DFT results

[HSEsol] CoCu2(11-20) surface in P-6m2, hexagonal, film 4.9 angstroms in thickness (remark: doubtful): degree of spin polarisation around EF = -5.46 %